Computed values

amorphous InGaZnO4, Zn atom (neighbours O at 1.86, 1.97, 2.01 and 2.06 Å; H at 1.85 Å; nearest metal Zn at 2.81 Å; 1.85 Å from the defect) at interstitial H (charge 0; as H on metal; nearest metals Zn at 1.9 Å, In at 2.7 Å, Ga at 2.9 Å, Ga at 3.2 Å and In at 3.2 Å) by LAK on r2SCAN geometries (remark: a learned potential made the glass; the structure isn't a minimum in HSE06; the isotropic part lacks core polarization; this form is never the stable one in HSE06) -> isotropic ⁶⁷Zn hyperfine coupling -68.4 MHz, principal ⁶⁷Zn hyperfine value (smallest in size) -53.2 MHz, principal ⁶⁷Zn hyperfine value (middle in size) -68.4 MHz, principal ⁶⁷Zn hyperfine value (largest in size) -83.6 MHz
amorphous GaZnO_x (Ga/Zn = 1/5), Zn atom (neighbours O at 1.95, 1.95 and 1.98 Å; nearest metal Zn at 2.65 Å; 1.37 Å from the defect) with the most spin in its sphere at an O vacancy (charge +1; the missing O was bonded to 1 Ga and 3 Zn; nearest metals Zn at 1.4 Å, Zn at 2.1 Å, Zn at 2.2 Å, Ga at 2.3 Å and Zn at 3.4 Å) by LAK on r2SCAN geometries (remark: not checked against measurements; a learned potential made the glass; the isotropic part lacks core polarization; this form is never the stable one in HSE06) -> isotropic ⁶⁷Zn hyperfine coupling 313 MHz, principal ⁶⁷Zn hyperfine value (smallest in size) 298 MHz, principal ⁶⁷Zn hyperfine value (middle in size) 302 MHz, principal ⁶⁷Zn hyperfine value (largest in size) 338 MHz